r²SCAN-D4//ωB97X-D3(BJ) gives a ligand-transfer intermediate in the gas-phase reaction AlH(CH₃)₂ + AlCl₃ → AlH(CH₃)Cl + Al(CH₃)Cl₂ (spin singlet, original and newly formed bonds coexisting) (remark: not checked against measurements) an enthalpy relative to the separated reactants at 298 K of -124.9 kJ mol⁻¹.
r²SCAN-D4//ωB97X-D3(BJ) predicts that the pre-reaction complex of the gas-phase protolysis MoCl₅ + N₂H₄ → Mo(NH₂NH)Cl₄ + HCl (calculated as a doublet) (remark: not checked against measurements) has an enthalpy relative to the separated reactants at 298 K of -120.9 kJ mol⁻¹.
PW6B95-D3(BJ)//ωB97X-D3(BJ) gives the product complex of the vapor-phase ligand redistribution AlF₃ + Zn(C₂H₅)₂ → Al(C₂H₅)F₂ + Zn(C₂H₅)F (multiplicity: singlet) (remark: not checked against measurements) an enthalpy relative to the separated reactants at 298 K of -133.8 kJ mol⁻¹.
PW6B95-D3(BJ)//ωB97X-D3(BJ) predicts that the product complex of the gas-phase silylation Ru(Me-amd)2(CO)2 + SiH4 → Ru(Me-amd)(SiH3)(CO)2 + HMe-amd (singlet; HMe-amd: N,N'-dimethylacetamidine, Me-amd: N,N'-dimethylacetamidinate) (remark: not checked against measurements) has an enthalpy relative to the separated reactants at 298 K of -89.9 kJ mol⁻¹.
PBE0-D3(BJ)//ωB97X-D3(BJ) predicts that the pre-reactive complex for the silylation reaction CuCl + SiH₄ → Cu(SiH₃) + HCl in the gas phase (multiplicity: singlet) (remark: not checked against measurements) has an enthalpy relative to the separated reactants at 298 K of -95.1 kJ mol⁻¹.
PW6B95-D3(BJ)//ωB97X-D3(BJ) predicts that the prereaction complex for the addition MoO₂I₂(g) + NH₃(g) → MoO(NH₂)(OH)I₂(g) (multiplicity: singlet) (remark: not checked against measurements) has an enthalpy relative to the separated reactants at 298 K of -56.6 kJ mol⁻¹.
PBE0-D3(BJ)//ωB97X-D3(BJ) gives the reactant complex of the gas-phase reaction Hf(CH3O)3Cp + SiH3NHSiH3 → Hf(N(SiH3)2)(CH3O)2Cp + CH3OH (singlet; second reactant: a molecular model of an imide bridge; surface modeled: silicon nitride) (remark: not checked against measurements) an enthalpy relative to the separated reactants at 298 K of -31.2 kJ mol⁻¹.
ωB97M-V//ωB97X-D3(BJ) gives the reactant complex of the gas-phase reaction Si(OCH3)3(CH2CH2CH3) + C6H5OH → Si(OCH3)2(OC6H5)(CH2CH2CH3) + CH3OH (singlet; second reactant: a molecular model of a phenolic hydroxyl; surface modeled: an oxidised carbon mask, or a resist) (remark: not checked against measurements) an enthalpy relative to the separated reactants at 298 K of -39.8 kJ mol⁻¹.
PW6B95-D3(BJ)//ωB97X-D3(BJ) gives the reactant complex of the gas-phase ligand exchange MoH2Cp2 + BCl3 → MoHCp2Cl + BHCl2 (multiplicity: singlet) (remark: not checked against measurements) an enthalpy relative to the separated reactants at 298 K of -46.1 kJ mol⁻¹.
PBE0-D3(BJ)//ωB97X-D3(BJ) gives the reactant complex of the gas-phase abstraction Ir(acac)(cod) + OH → Ir(CH3C(O)CHC(CH2)O)(cod) + H2O (doublet; acac: acetylacetonate, cod: 1,5-cyclooctadiene) (remark: not checked against measurements) an enthalpy relative to the separated reactants at 298 K of -149.0 kJ mol⁻¹.
ωB97M-V//ωB97X-D3(BJ) gives the product complex of the gas-phase silylation Cu(iPr-amd) + Si2H6 → Cu(SiH3) + SiH3N(C(CH3)(NCH(CH3)2))(CH(CH3)2) (singlet; iPr-amd: N,N'-diisopropylacetamidinate) (remark: not checked against measurements) an enthalpy relative to the separated reactants at 298 K of -170.9 kJ mol⁻¹.
PBE0-D3(BJ)//ωB97X-D3(BJ) predicts that the product complex of the vapor-phase ligand redistribution CoCl₂ + AlH₃ → CoHCl + AlH₂Cl (spin quartet) (remark: not checked against measurements) has an enthalpy relative to the separated reactants at 298 K of -159.4 kJ mol⁻¹.